First-principles data

Crystal	Space group	System	Method	Remark	Result
Mn2FeWO6	P1	-	r2SCAN+U	-	density 6.53 g/cm³; energy above competing phases 33 meV/atom
spinel MgIn2O4	Fd-3m	-	DD-RSH-CAM with spin-orbit coupling	-	calculated excess of the least direct gap over the band gap by DD-RSH-CAM 0.00 eV
Zr4AlSnC2	No. 187	-	Eliashberg theory (on r2SCAN's linear response, with PBEsol's spin-orbit correction)	-	Sommerfeld coefficient γ in r2SCAN, with any correction for spin-orbit coupling 7.19 mJ/(mol K²); superconducting temperature by anisotropic Eliashberg theory in r2SCAN, with any correction for spin-orbit coupling 0.4 K; electron-phonon coupling λ 0.33; superconducting temperature by isotropic Eliashberg theory 0.0 K; product of λ and the phonons' mean square energy in r2SCAN, with any correction for spin-orbit coupling 243 meV²; logarithmic mean energy of the phonons that couple in r2SCAN, with any correction for spin-orbit coupling 17.4 meV
SrZnB2O5	No. 5	-	r2SCAN meta-GGA	-	electronic permittivity 2.88; lowest optical vibration at Γ 105 cm⁻¹; highest vibration at Γ, with the longitudinal shift 1500 cm⁻¹
Sr2PtCu	No. 11	-	the Boltzmann equation for a metal (on r2SCAN's electron-phonon coupling, with PBEsol's spin-orbit correction)	-	mean free path of electrons at 300 K in r2SCAN, with any correction for spin-orbit coupling 17.1 nm; phonon-limited resistivity at 300 K in r2SCAN, with any correction for spin-orbit coupling 17.17 μΩ cm; resistivity at 300 K of a square wire 8 nm wide in r2SCAN, with any correction for spin-orbit coupling 22.0 μΩ cm; Drude lifetime of the electrons at 300 K in r2SCAN, with any correction for spin-orbit coupling 27.6 fs; ratio of the highest to the lowest resistivity by direction in r2SCAN, with any correction for spin-orbit coupling 3.36; phonon-limited resistivity at 300 K along the best direction in r2SCAN, with any correction for spin-orbit coupling 10.47 μΩ cm
ZnMnTi2O6	No. 146	-	r2SCAN meta-GGA	-	largest atomic moment 4.05 μB; magnetisation 0.00 T; lead of parallel spins over the best other order -5 meV per magnetic atom
LiMnVO4	No. 63	temperature: 300, mass of: Li, mass: 63.5	Boltzmann equation in r2SCAN+U, with Li's mass set to 63.5	without scattering by spins	mean lattice thermal conductivity at 300 K by the Boltzmann equation in r2SCAN+U, with one element's mass changed 3.58 W/(m K); lattice thermal conductivity in its best direction at 300 K by the Boltzmann equation in r2SCAN+U, with one element's mass changed 4.32 W/(m K); lattice thermal conductivity in its worst direction at 300 K by the Boltzmann equation in r2SCAN+U, with one element's mass changed 2.90 W/(m K); ratio of the best direction's lattice thermal conductivity to the worst's at 300 K by the Boltzmann equation in r2SCAN+U, with one element's mass changed 1.49; mean lattice thermal conductivity with one isotope of each element at 300 K by the Boltzmann equation in r2SCAN+U, with one element's mass changed 3.63 W/(m K); lattice thermal conductivity along a at 300 K by the Boltzmann equation in r2SCAN+U, with one element's mass changed 2.90 W/(m K)
fergusonite GdNbO4	-	-	Boltzmann equation in the hybrid HSE06	-	share of the lattice thermal conductivity that is tunnelling between modes at 300 K by the Boltzmann equation in HSE06 9.56 %; mean width of the phonons, as a share of their frequency, at 300 K by the Boltzmann equation in HSE06 2.59 %
Li3MgAu2	No. 12	-	r2SCAN meta-GGA	-	net moment 0.00 μB per atom
Ca3N	No. 193	-	r2SCAN+rVV10, from the optical spectrum	-	plasma energy of the free electrons 3.34 eV
MgSnP2	No. 122	-	HSE06 hybrid DFT	-	calculated band gap 2.14 eV
Ga4GeSb2S	No. 121	-	strained cells' stresses (r2SCAN+rVV10)	-	longitudinal modulus, as AMSET was given it 104 GPa
Bi3Te	Pmm2	-	r2SCAN+rVV10	-	net moment 0.00 μB per atom
(112)-oriented LaRhIn5 surface	No. 123	-	r2SCAN meta-GGA	-	work function 3.94 eV
NiSnO3	No. 148	-	HSE06 hybrid DFT	-	calculated band gap 3.36 eV
SmPtGa	No. 62	-	r2SCAN meta-GGA	-	density 11.40 g/cm³; energy above competing phases -58 meV/atom; states at Fermi level 0.53 per eV per atom
LiAlTe2	No. 122	-	AMSET without the carriers' screening of phonons (r2SCAN's bands fitted to HSE06's, with spin-orbit coupling)	-	share of polar phonons in the pure crystal's scattering of electrons at 600 K 95 %; ratio of the best axis's peak power factor with electrons at 600 K by AMSET to the worst axis's at that doping 1.1; peak power factor with electrons at 600 K by AMSET along the best axis 16.0 μW/(cm K²); conductivity with 10¹⁹ electrons per cm³ at 600 K by AMSET 43 S/cm; mobility with 10¹⁹ electrons per cm³ at 600 K by AMSET 27 cm²/(V s)
KIn5S8	Cm	-	r2SCAN+rVV10	-	hole mass in the heaviest direction 4.45 mₑ; holes' distance to the next band at their edge 0.26 eV; holes' least distance to the next band, among the states near their edge 0.10 eV; distance from the holes' edge to the other spin's 0.00 eV
MgFe2PdO6	No. 146	temperature: 300	Boltzmann equation in r2SCAN	-	mean width of the phonons, as a share of their frequency, in r2SCAN at 300 K 1.6 %; share of the lattice thermal conductivity that is tunnelling between modes at 300 K by the Boltzmann equation in r2SCAN 2.72 %
defect chalcopyrite CdGa2Te4	-	-	a thermal average over PBEsol's bands (fitted to HSE06's, with spin-orbit coupling)	-	electrons' conductivity mass on HSE06's bands 0.172 mₑ
YBiTe	No. 129	-	r2SCAN+rVV10	-	density 7.97 g/cm³; energy above competing phases -13 meV/atom; cohesive energy 4.33 eV/atom; states at Fermi level 0.12 per eV per atom
Ca2V3O8	C2/m	-	r2SCAN meta-GGA	without scattering by spins	lattice thermal conductivity along a at 300 K by the Boltzmann equation in r2SCAN 4.41 W/(m K); lattice thermal conductivity along b at 300 K by the Boltzmann equation in r2SCAN 4.30 W/(m K); lattice thermal conductivity along c at 300 K by the Boltzmann equation in r2SCAN 5.15 W/(m K); mean lattice thermal conductivity with one isotope of each element at 300 K by the Boltzmann equation in r2SCAN 4.68 W/(m K); lattice thermal conductivity in its best direction at 300 K by the Boltzmann equation in r2SCAN 5.30 W/(m K)
Y2CuGaGe2	No. 25	-	r2SCAN with spin-orbit coupling	-	mean spin splitting at the Fermi level in r2SCAN 8 meV
Mn6CoOs	No. 65	-	r2SCAN+DMFT at 600 K with a fixed double counting, paramagnetic, with an assumed rate for phonons	-	resistivity at 600 K by DMFT 98 μΩ cm; paramagnet's Seebeck coefficient at 600 K by DMFT 0.0 μV/K